DFT results

Formula, System, Method, Remark, Smallest-magnitude principal value of the ⁷³Ge hyperfine tensor [MHz], Germanium-73 hyperfine tensor eigenvalue with the middle absolute value [MHz], Principal ⁷³Ge HFCC of greatest magnitude [MHz]
zinc blende SiGe, "Ag dopant on a Si site, an ordered alloy, charge 0, spin 1/2, about Cs symmetry, nucleus: Ge with 3 Si at 2.36 to 2.38 Å and 1 Ag at 2.47 Å, 4.09 Å from the atom with the most spin", HSE06, "not the lowest state that a search found; not HSE06's ground state; may be spin-contaminated; sensitive to the k-mesh; rough, as it's sensitive to the k-mesh; the isotropic part lacks core polarization", -28.0, -29.1, -52.9
argutite (germania), "Al dopant on a Ge site neighboring a Ga dopant on a Ge site, charge 0, spin 1, about Cs symmetry, nucleus: Ge with 6 O at 1.83 to 1.95 Å, 1.95 Å from the atom with the most spin", HSE06, the isotropic part lacks core polarization, 4.13, 4.34, 4.68
sapphire (aluminum oxide), "C dopant on an O site neighboring a Ge dopant on an Al site, charge 0, spin 1/2, about C1 symmetry, nucleus: Ge with 1 C at 1.83 Å and 5 O at 1.88 to 2.09 Å, part of the defect, 1.83 Å from the atom with the most spin", HSE06, the isotropic part lacks core polarization, 25.0, 28.1, 28.5